First-principles data

Compound & Space group & Functional & HSE06 energy gap without minus with spin-orbit interaction [eV] \\
\hline
trigonal Bi$_{2}$Sn$_{2}$Te$_{5}$ & P$\bar{3}$m1 & HSE06 with spin-orbit coupling & 0.70 \\
SrAg3As2 & C2/m & HSE06 with spin-orbit coupling & 0.00 \\